{"compound": "SnPbSeTe", "space_group": "R3m, No. 160", "method": "optB86b-vdW", "calculated widest gap in the density of states around E_F [eV]": 0.456, "calculated energy gap between occupied and unoccupied states [eV]": 0.456}